DFT results

According to PBEsol, MgZn3Se4 (P3m1) has a B0 of 60 GPa.
At the SevenNet-l3i5 (machine-learned potential) level, trigonal HfTiSbP (P3m1) (P3m1 order with 25% unlike pairs) shows a B0 of 117 GPa.
At the SevenNet-0 (machine-learned potential) level, EuGa3Al (I4mm) shows a B0 of 51 GPa.
According to PET-OMAD-S (machine-learned potential), CdZn7Te8 (R3m) has a B0 of 47 GPa.